Formula, Symmetry, Functional, Remark, Energy relative to the Pmma order [meV/atom]
TaNbN2, Fdd2, GGA-PBE, doubtful: it includes the strain energy of another functional's geometry, -1.407
SiGe, Cm, GFN1-xTB (tight binding), -, 2.946
ZrNbN2, Amm2, rev-vdW-DF2, doubtful: it includes the strain energy of another functional's geometry, -17.98